DFT results

An O atom (bonded to 2 Ga and 1 Zn; 3.58 Å from the defect) at interstitial H (charge +1; as a hydroxyl; nearest metals Ga at 2.4 Å, Ga at 2.6 Å, Zn at 2.6 Å, Ga at 2.6 Å and Zn at 3.2 Å) in amorphous ternary oxide containing gallium and zinc in a mole ratio of 2 to 1 was studied in r2SCAN meta-GGA (remark: such values missed their lab check; a learned potential made the glass), where its quadrupole coupling C_Q of ¹⁷O equals 5.11 MHz and its field-gradient asymmetry η equals 0.56.
An O atom (bonded to 3 In and 1 Zn; 3.49 Å from the defect) at interstitial H (charge -1; as a hydroxyl; nearest metals Zn at 2.2 Å, Zn at 2.4 Å, In at 2.5 Å, Zn at 2.7 Å and In at 2.7 Å) in a-In–Ga–Zn–O with cation ratio In:Ga:Zn = 5:1:6 was studied in HSE06 on r2SCAN geometries (remark: such values missed their lab check; a learned potential made the glass; it may ionize in a larger cell; metals trap two of the electrons, and in HSE06 such forms are almost never as stable as charge +1), where its quadrupole coupling C_Q of ¹⁷O equals -3.64 MHz.
Within r2SCAN meta-GGA, an O atom (bonded to 3 Ga; 3.17 Å from the defect) at interstitial H (charge +1; as a hydroxyl; nearest metals Ga at 2.6 Å, Ga at 2.6 Å, In at 2.7 Å, Zn at 2.8 Å and Ga at 2.8 Å) in amorphous In-Ga-Zn oxide (In:Ga:Zn = 2:3:1) (remark: such values missed their lab check; a learned potential made the glass; includes a lasting rearrangement of the glass) is found to have a quadrupole coupling C_Q of ¹⁷O of 5.48 MHz and a field-gradient asymmetry η of 0.25.
An O atom (bonded to 3 Ga; 3.51 Å from the defect) at interstitial H (charge -1; as H on metal; nearest metals Ga at 1.7 Å, Ga at 1.8 Å, Ga at 2.6 Å, Ga at 2.9 Å and Ga at 3.2 Å) in non-crystalline Ga2O3 was studied in r2SCAN meta-GGA (remark: such values missed their lab check; a learned potential made the glass; usually not the lowest form at this charge), where its quadrupole coupling C_Q of ¹⁷O equals 6.38 MHz and its field-gradient asymmetry η equals 0.41.
An O atom (bonded to 3 In; 2.77 Å from the defect) at an O vacancy holding two H (charge 0; as two H on metals; the missing O was bonded to 2 In and 2 Zn; nearest metals Zn at 2.1 Å, In at 2.3 Å, In at 2.5 Å, In at 3.0 Å and Zn at 3.3 Å) in amorphous ternary oxide containing indium and zinc in a mole ratio of 2 to 1 was studied in HSE06 on r2SCAN geometries (remark: such values missed their lab check; a learned potential made the glass; includes a lasting rearrangement of the glass), where its quadrupole coupling C_Q of ¹⁷O equals 5.23 MHz.
Within HSE06 on r2SCAN geometries, an O atom (bonded to 1 Ga and 2 Zn; 3.41 Å from the defect) at interstitial H (charge +1; as a hydroxyl; nearest metals Zn at 2.2 Å, Zn at 2.5 Å, Ga at 2.7 Å, Zn at 2.7 Å and Ga at 2.8 Å) in amorphous ternary oxide containing gallium and zinc in a mole ratio of 1 to 1 (remark: such values missed their lab check; a learned potential made the glass; includes a lasting rearrangement of the glass) is found to have a quadrupole coupling C_Q of ¹⁷O of 4.73 MHz.
Within LAK on r2SCAN geometries, an O atom (of a hydroxyl; neighbours Zn at 2.01 Å (which has 4 O), Zn at 2.03 Å (4 O), Zn at 2.07 Å (4 O); H at 0.968 Å; 0.97 Å from the defect) at interstitial H (charge +1; as a hydroxyl; nearest metals Zn at 2.3 Å, Zn at 2.5 Å, Zn at 2.5 Å, Zn at 2.6 Å and Zn at 2.7 Å) in amorphous ternary oxide containing gallium and zinc in a mole ratio of 1 to 5 (remark: such values missed their lab check; a learned potential made the glass) is found to have a quadrupole coupling C_Q of ¹⁷O of -6.56 MHz and a field-gradient asymmetry η of 0.11.
Within LAK on r2SCAN geometries, an O atom (bonded to 1 In and 2 Ga at 1.84 to 2.06 Å) in a-In–Ga–Zn–O with cation ratio In:Ga:Zn = 1:2:1 (sample 8, generated by quenching, no defect introduced) (remark: such values missed their lab check; a learned potential made the glass) is found to have a quadrupole coupling C_Q of ¹⁷O of 4.65 MHz.
Within HSE06 on r2SCAN geometries, an O atom (bonded to 3 In and 1 Zn; 3.19 Å from the defect) at an O vacancy (charge 0; the missing O was bonded to 1 In and 3 Zn; nearest metals Zn at 1.6 Å, In at 1.6 Å, Zn at 2.2 Å, Zn at 2.8 Å and In at 3.3 Å) in amorphous ternary oxide containing indium and zinc in a mole ratio of 1 to 2 (remark: such values missed their lab check; a learned potential made the glass; it may ionize in a larger cell; the sign means little, as η is near 1) is found to have a quadrupole coupling C_Q of ¹⁷O of 2.46 MHz.
Within r2SCAN meta-GGA, an O atom (bonded to 3 Ga; 2.81 Å from the defect) at interstitial H (charge -1; as H on metal; nearest metals Ga at 1.5 Å, In at 2.3 Å, Ga at 2.3 Å, Ga at 3.5 Å and Ga at 3.5 Å) in amorphous ternary oxide containing indium and gallium in a mole ratio of 1 to 5 (remark: such values missed their lab check; a learned potential made the glass; usually not the lowest form at this charge; includes a lasting rearrangement of the glass) is found to have a quadrupole coupling C_Q of ¹⁷O of 5.83 MHz and a field-gradient asymmetry η of 0.39.
An O atom (bonded to 4 In; 2.46 Å from the defect) at interstitial H (charge -1; as a hydroxyl; nearest metals In at 2.6 Å, In at 2.7 Å, In at 2.8 Å, In at 2.8 Å and In at 2.9 Å) in non-crystalline In2O3 was studied in LAK on r2SCAN geometries (remark: such values missed their lab check; a learned potential made the glass; metals trap two of the electrons, and in HSE06 such forms are almost never as stable as charge +1; includes a lasting rearrangement of the glass), where its quadrupole coupling C_Q of ¹⁷O equals 3.80 MHz.
An O atom (bonded to 2 In and 2 Zn; 3.70 Å from the defect) at an O vacancy (charge 0; the missing O was bonded to 2 In and 1 Zn; nearest metals In at 2.0 Å, In at 2.1 Å, Zn at 2.6 Å, Zn at 2.8 Å and Zn at 3.4 Å) in amorphous ternary oxide containing indium and zinc in a mole ratio of 1 to 3 was studied in HSE06 on r2SCAN geometries (remark: such values missed their lab check; a learned potential made the glass; it may ionize in a larger cell), where its quadrupole coupling C_Q of ¹⁷O equals 1.58 MHz.
Within r2SCAN meta-GGA, an O atom (of a hydroxyl; neighbours Ga at 1.98 Å (which has 4 O), In at 2.17 Å (6 O); H at 0.978 Å; 0.98 Å from the defect) at interstitial H (charge -1; as a hydroxyl; nearest metals Ga at 2.4 Å, In at 2.5 Å, In at 2.8 Å, In at 3.0 Å and In at 3.6 Å) in a-In–Ga–Zn–O with cation ratio In:Ga:Zn = 3:2:1 (remark: such values missed their lab check; a learned potential made the glass; it may ionize in a larger cell; metals trap two of the electrons, and in HSE06 such forms are almost never as stable as charge +1; the sign means little, as η is near 1) is found to have a quadrupole coupling C_Q of ¹⁷O of 6.01 MHz and a field-gradient asymmetry η of 0.88.
Within LAK on r2SCAN geometries, an O atom (bonded to 1 In and 2 Ga; 3.33 Å from the defect) at an O vacancy (charge 0; the missing O was bonded to 1 In and 3 Ga; nearest metals Ga at 1.6 Å, Ga at 1.7 Å, Ga at 2.3 Å, In at 2.7 Å and Ga at 3.2 Å) in amorphous In-Ga oxide (In:Ga = 1:2) (remark: such values missed their lab check; a learned potential made the glass) is found to have a quadrupole coupling C_Q of ¹⁷O of 4.59 MHz.
Within LAK on r2SCAN geometries, an O atom (bonded to 3 In at 2.05 to 2.22 Å) in amorphous ternary oxide containing indium and zinc in a mole ratio of 5 to 1 (sample 3, generated by quenching, no defect introduced) (remark: such values missed their lab check; a learned potential made the glass) is found to have a quadrupole coupling C_Q of ¹⁷O of -3.05 MHz.
Within LAK on r2SCAN geometries, an O atom (bonded to 3 In and 1 Ga at 2.08 to 2.26 Å) in amorphous ternary oxide containing indium and gallium in a mole ratio of 1 to 1 (sample 6, generated by quenching, no defect introduced) (remark: such values missed their lab check; a learned potential made the glass) is found to have a quadrupole coupling C_Q of ¹⁷O of -2.23 MHz.
An O atom (bonded to 2 In and 1 Ga; 3.96 Å from the defect) at two interstitial H from a split H2 (charge 0; as one H on metal and a hydroxyl; the metals nearest to either H are In at 1.8 Å, Ga at 2.6 Å, In at 2.7 Å, In at 2.7 Å and In at 2.8 Å) in amorphous ternary oxide containing indium and gallium in a mole ratio of 2 to 1 was studied in r2SCAN meta-GGA (remark: such values missed their lab check; a learned potential made the glass), where its quadrupole coupling C_Q of ¹⁷O equals 6.02 MHz and its field-gradient asymmetry η equals 0.41.
Within HSE06 on r2SCAN geometries, an O atom (bonded to 1 In and 2 Ga; 2.98 Å from the defect) at interstitial H (charge -1; as a hydroxyl; nearest metals Zn at 2.3 Å, Ga at 2.3 Å, In at 2.5 Å, Ga at 2.8 Å and Ga at 3.0 Å) in a-In–Ga–Zn–O with cation ratio In:Ga:Zn = 1:4:1 (remark: such values missed their lab check; a learned potential made the glass; metals trap two of the electrons, and in HSE06 such forms are almost never as stable as charge +1) is found to have a quadrupole coupling C_Q of ¹⁷O of 5.11 MHz.
An O atom (bonded to 1 Ga and 2 Zn; 3.15 Å from the defect) at an O vacancy with one H 2.1 Å away (charge +1; as H on metal; the missing O was bonded to 3 Ga; the metals nearest to the vacant site are Ga at 1.9 Å, Ga at 2.2 Å, Ga at 2.4 Å, Zn at 2.6 Å and Zn at 2.7 Å) in amorphous ternary oxide containing gallium and zinc in a mole ratio of 1 to 2 was studied in LAK on r2SCAN geometries (remark: such values missed their lab check; a learned potential made the glass; the sign means little, as η is near 1), where its quadrupole coupling C_Q of ¹⁷O equals 4.89 MHz.
An O atom (bonded to 2 In, 1 Ga and 1 Zn; 3.38 Å from the defect) at interstitial H (charge +1; as a hydroxyl; nearest metals Ga at 2.4 Å, Zn at 2.6 Å, Zn at 2.7 Å, In at 2.7 Å and Ga at 3.0 Å) in a-In–Ga–Zn–O with cation ratio In:Ga:Zn = 2:1:3 was studied in r2SCAN meta-GGA (remark: such values missed their lab check; a learned potential made the glass), where its quadrupole coupling C_Q of ¹⁷O equals 2.80 MHz and its field-gradient asymmetry η equals 0.78.
Within r2SCAN meta-GGA, an O atom (of a hydroxyl; neighbours Zn at 1.96 Å (which has 3 O), Zn at 2.02 Å (4 O), Zn at 2.04 Å (4 O); H at 1.026 Å; 1.03 Å from the defect) at an O vacancy holding two H (charge +2; as one H on metal and a hydroxyl; the missing O was bonded to 4 Zn; nearest metals Zn at 1.7 Å, Zn at 2.0 Å, Zn at 2.2 Å, Zn at 2.6 Å and In at 3.1 Å) in amorphous ternary oxide containing indium and zinc in a mole ratio of 1 to 5 (remark: such values missed their lab check; a learned potential made the glass; includes a lasting rearrangement of the glass) is found to have a quadrupole coupling C_Q of ¹⁷O of 3.39 MHz and a field-gradient asymmetry η of 0.68.
Within r2SCAN with semicore states, an O atom (bonded to 2 Ga and 1 Zn at 1.79 to 2.20 Å) in amorphous ternary oxide containing gallium and zinc in a mole ratio of 5 to 1 (sample 3, generated by quenching, no defect introduced) (remark: such values missed their lab check; a learned potential made the glass) is found to have a quadrupole coupling C_Q of ¹⁷O of -5.15 MHz.
An O atom (bonded to 3 In and 1 Zn at 1.89 to 2.25 Å) in a-In–Ga–Zn–O with cation ratio In:Ga:Zn = 3:1:1 (sample 5, generated by quenching, no defect introduced) was studied in r2SCAN with semicore states (remark: such values missed their lab check; a learned potential made the glass), where its quadrupole coupling C_Q of ¹⁷O equals 1.60 MHz.
An O atom (bonded to 2 In, 1 Ga and 1 Zn; 3.43 Å from the defect) at an O vacancy holding two H (charge +2; as one H on metal and a hydroxyl; the missing O was bonded to 4 In; nearest metals In at 2.1 Å, In at 2.3 Å, In at 2.3 Å, In at 2.6 Å and Ga at 3.5 Å) in a-In–Ga–Zn–O with cation ratio In:Ga:Zn = 3:1:2 was studied in HSE06 on r2SCAN geometries (remark: such values missed their lab check; a learned potential made the glass), where its quadrupole coupling C_Q of ¹⁷O equals 2.51 MHz.
Within r2SCAN meta-GGA, an O atom (bonded to 1 In, 2 Ga and 1 Zn; 3.66 Å from the defect) at interstitial H (charge -1; as H on metal; nearest metals Zn at 1.8 Å, In at 2.0 Å, Zn at 2.6 Å, Ga at 2.8 Å and Ga at 2.9 Å) in a-In–Ga–Zn–O with cation ratio In:Ga:Zn = 1:3:2 (remark: such values missed their lab check; a learned potential made the glass; usually not the lowest form at this charge) is found to have a quadrupole coupling C_Q of ¹⁷O of -2.15 MHz and a field-gradient asymmetry η of 0.54.
An O atom (bonded to 1 In, 1 Ga and 2 Zn; 3.14 Å from the defect) at an O vacancy with one H 2.7 Å away (charge -1; as H on metal; the missing O was bonded to 2 In and 1 Zn; the metals nearest to the vacant site are Zn at 1.7 Å, In at 1.7 Å, In at 2.3 Å, Zn at 3.2 Å and In at 3.3 Å) in reduced-density amorphous InGaZnO4 (ρ = 5.53 g cm⁻³) was studied in LAK on r2SCAN geometries (remark: such values missed their lab check; a learned potential made the glass; metals trap two of the electrons, and in HSE06 such forms are almost never as stable as charge +1; the sign means little, as η is near 1), where its quadrupole coupling C_Q of ¹⁷O equals 3.91 MHz.
An O atom (bonded to 1 In, 1 Ga and 2 Zn; 3.58 Å from the defect) at interstitial H (charge +1; as a hydroxyl; nearest metals Zn at 2.5 Å, In at 2.5 Å, Ga at 2.7 Å, In at 2.7 Å and In at 2.9 Å) in a-In–Ga–Zn–O with cation ratio In:Ga:Zn = 2:1:1 was studied in r2SCAN meta-GGA (remark: such values missed their lab check; a learned potential made the glass; includes a lasting rearrangement of the glass; the sign means little, as η is near 1), where its quadrupole coupling C_Q of ¹⁷O equals 3.61 MHz and its field-gradient asymmetry η equals 0.92.
Within HSE06 on r2SCAN geometries, an O atom (bonded to 1 In and 2 Zn; 3.45 Å from the defect) at interstitial H (charge +1; as a hydroxyl; nearest metals In at 2.4 Å, Zn at 2.4 Å, In at 2.7 Å, Zn at 2.7 Å and In at 2.7 Å) in amorphous ternary oxide containing indium and zinc in a mole ratio of 1 to 1 (remark: such values missed their lab check; a learned potential made the glass) is found to have a quadrupole coupling C_Q of ¹⁷O of -4.38 MHz.
An O atom (bonded to 3 In; to 4 In without the defect; 3.48 Å from the defect) at an O vacancy (charge +2; the missing O was bonded to 2 In and 1 Ga; nearest metals In at 2.3 Å, Ga at 2.3 Å, In at 2.4 Å, Ga at 3.2 Å and In at 3.4 Å) in amorphous ternary oxide containing indium and gallium in a mole ratio of 3 to 1 was studied in LAK on r2SCAN geometries (remark: such values missed their lab check; a learned potential made the glass; includes a lasting rearrangement of the glass), where its quadrupole coupling C_Q of ¹⁷O equals 3.96 MHz.
Within HSE06 on r2SCAN geometries, an O atom (bonded to 2 In and 2 Zn; 3.30 Å from the defect) at an O vacancy holding one H (charge +1; as H on metal; the missing O was bonded to 1 In, 1 Ga and 2 Zn; nearest metals Ga at 1.8 Å, Zn at 2.2 Å, In at 2.5 Å, Zn at 2.9 Å and Ga at 3.2 Å) in a-In–Ga–Zn–O with cation ratio In:Ga:Zn = 1:1:2 (remark: such values missed their lab check; a learned potential made the glass) is found to have a quadrupole coupling C_Q of ¹⁷O of -4.86 MHz.